Measurements on Ca2Sn (PbCl2 type, Pnma) find a band gap of 0.9 eV. cubic Ca2Sn in Fm-3m was studied in WC, where its computed maximum bandgap in the neighbourhood of the Fermi energy equals 0.632 eV and its computed ε(lowest unoccupied) − ε(highest occupied) equals 0.632 eV.

Within DFT-r2SCAN, Pt substituting for Ag in Ag3VTe4 in P-43m (1 in 12) is found to have a computed maximum bandgap in the neighbourhood of the Fermi energy of 0.423 eV and a computed ε(lowest unoccupied) − ε(highest occupied) of 0.000 eV.

Within DFT-HSE06, Cd substituting for Al in LiAlO2 in I41/amd (1 in 10) is found to have a computed maximum bandgap in the neighbourhood of the Fermi energy of 5.798 eV, a computed ε(lowest unoccupied) − ε(highest occupied) of 1.102 eV, a net spin magnetisation per cell of 1 μB and a largest atomic spin magnetic moment of 0.252 μB.

Va_Nb⁰ (4-fold site) in MgTiNb2O8 in C2 (24-atom cell) was studied in DFT-PBEsol, where its computed maximum bandgap in the neighbourhood of the Fermi energy equals 1.992 eV and its computed ε(lowest unoccupied) − ε(highest occupied) equals 0.000 eV.

Within DFT-HSE06, Ge_Be in wurtzite-derived BeSiN2 (1 in 8) is found to have a computed maximum bandgap in the neighbourhood of the Fermi energy of 2.892 eV and a computed ε(lowest unoccupied) − ε(highest occupied) of 2.349 eV.

Ge_Bi (site 1 of 2) in KNaMg2Bi2 in P4mm (1 in 8) was studied in DFT-HSE06, where its computed maximum bandgap in the neighbourhood of the Fermi energy equals 0.397 eV, its computed ε(lowest unoccupied) − ε(highest occupied) equals 0.000 eV and its largest atomic spin magnetic moment equals 0.178 μB.

CsRb2YI6 in R3 was studied in DFT-HSE06, where its computed maximum bandgap in the neighbourhood of the Fermi energy equals 4.703 eV and its computed ε(lowest unoccupied) − ε(highest occupied) equals 4.703 eV.

Within DFT-HSE06, a neutral Zn vacancy in Sr2ZnO3 in Immm (30-atom cell) is found to have a computed maximum bandgap in the neighbourhood of the Fermi energy of 1.828 eV, a computed ε(lowest unoccupied) − ε(highest occupied) of 1.094 eV, a net spin magnetisation per cell of 2 μB and a largest atomic spin magnetic moment of 0.322 μB.

Within DFT-HSE06, ordered PbS0.125Te0.875 in P-1 is found to have a computed maximum bandgap in the neighbourhood of the Fermi energy of 1.060 eV and a computed ε(lowest unoccupied) − ε(highest occupied) of 1.060 eV.

ordered GaP0.125As0.875 in P2 was studied in DFT-HSE06, where its computed maximum bandgap in the neighbourhood of the Fermi energy equals 1.532 eV and its computed ε(lowest unoccupied) − ε(highest occupied) equals 1.532 eV.

Cd substituting for Sn in Cu2ZnSnS4 in I-4 (1 in 4) was studied in r2SCAN+D3(BJ)-ATM, where its computed maximum bandgap in the neighbourhood of the Fermi energy equals 0.554 eV and its computed ε(lowest unoccupied) − ε(highest occupied) equals 0.000 eV.

Within DFT-HSE06, Pb substituting for Al (site 4 of 5) in In3Al5N8 in Cm (1 in 10) is found to have a computed maximum bandgap in the neighbourhood of the Fermi energy of 1.278 eV and a computed ε(lowest unoccupied) − ε(highest occupied) of 0.000 eV.

Within DFT-HSE06, Va_S⁰ (next to 3 Hg and 1 Mg) in MgHg3Zn2S6 in Cm (36-atom cell) is found to have a computed maximum bandgap in the neighbourhood of the Fermi energy of 2.292 eV and a computed ε(lowest unoccupied) − ε(highest occupied) of 2.292 eV.

Within PBE0, Eu substituting for Al (site 2 of 3) in Ga5Al3N8 in R3m (11.1% Eu) (remark: doubtful) is found to have a computed maximum bandgap in the neighbourhood of the Fermi energy of 3.289 eV and a computed ε(lowest unoccupied) − ε(highest occupied) of 3.289 eV.

As_N (site 6 of 6) in Sc2In3GaN6 in Cm (1 in 24) was studied in DFT-HSE06, where its computed maximum bandgap in the neighbourhood of the Fermi energy equals 1.611 eV and its computed ε(lowest unoccupied) − ε(highest occupied) equals 1.611 eV.

I_S in PdPt3S4 in P42/m (1 in 16) was studied in DFT-HSE06, where its computed maximum bandgap in the neighbourhood of the Fermi energy equals 1.015 eV and its computed ε(lowest unoccupied) − ε(highest occupied) equals 0.000 eV.

A neutral O interstitial in NaBa4CuC2O10 in I-42m (36-atom cell) was studied in DD-PBE0, where its computed maximum bandgap in the neighbourhood of the Fermi energy equals 3.995 eV and its computed ε(lowest unoccupied) − ε(highest occupied) equals 3.995 eV.

When undoped ZrSiO4 (body-centred tetragonal, I41/amd) is measured, the band gap is 6.5 eV (approximate). Within DFT-PBEsol, La_Zr in reidite (ZrSiO4) in I41/a (1 in 4) is found to have a computed maximum bandgap in the neighbourhood of the Fermi energy of 3.977 eV and a computed ε(lowest unoccupied) − ε(highest occupied) of 0.000 eV.

Va_Y⁰ (site 3 of 3) in Y2Se3 in C2/m (30-atom cell) was studied in DFT-HSE06, where its computed maximum bandgap in the neighbourhood of the Fermi energy equals 1.135 eV, its computed ε(lowest unoccupied) − ε(highest occupied) equals 0.937 eV, its net spin magnetisation per cell equals 1 μB and its largest atomic spin magnetic moment equals 0.540 μB.

Within r2SCAN+rVV10, Ni_Mn in H2MnPCO6 in C2/m (1 in 4) is found to have a computed maximum bandgap in the neighbourhood of the Fermi energy of 1.757 eV and a computed ε(lowest unoccupied) − ε(highest occupied) of 1.757 eV.

When undoped V2O5 (Pmmn) is measured, the band gap is 2.2 eV (indirect). Within DFT-HSE06, H_O (1-fold site) in orthorhombic V2O5 in Pmmn (1 in 20) (remark: doubtful: the run may have ended in a false, metastable or unconverged electronic or spin state) is found to have a computed maximum bandgap in the neighbourhood of the Fermi energy of 2.429 eV, a computed ε(lowest unoccupied) − ε(highest occupied) of 0.000 eV, a net spin magnetisation per cell of 0.500 μB and a largest atomic spin magnetic moment of 0.326 μB.

Within DFT-PBEsol, Ga_Cu in 3R-CuAlO2 (1 in 7) is found to have a computed maximum bandgap in the neighbourhood of the Fermi energy of 0.967 eV and a computed ε(lowest unoccupied) − ε(highest occupied) of 0.967 eV.

Within DFT-HSE06, Si_In (site 2 of 2) in ordered In0.8Al0.2Sb in F222 (1 in 12) is found to have a computed maximum bandgap in the neighbourhood of the Fermi energy of 0.425 eV and a computed ε(lowest unoccupied) − ε(highest occupied) of 0.000 eV.

Within DFT-PBEsol, Sn_Bi (8-fold site) in Ba2MgBi2 in Cmc21 (1 in 12) is found to have a computed maximum bandgap in the neighbourhood of the Fermi energy of 0.353 eV and a computed ε(lowest unoccupied) − ε(highest occupied) of 0.000 eV.